Computed values

Q: What does r2SCAN+rVV10 give for the (100) surface of CaCoSi (space group P4/nmm) (9.7 Å film)?
A: The calculated E_g is 0.00 eV.

Q: What does DFT-PBEsol give for monoclinic Co2Fe3Pt4 (space group C2/m, no. 12)?
A: The electronic DOS in a window of about ±0.2 eV centered on the Fermi energy is 0.827 states/eV per atom, the spin polarization ratio near the Fermi energy is -47.97 % and the largest local spin magnetic moment μ_spin is 2.958 Bohr magnetons.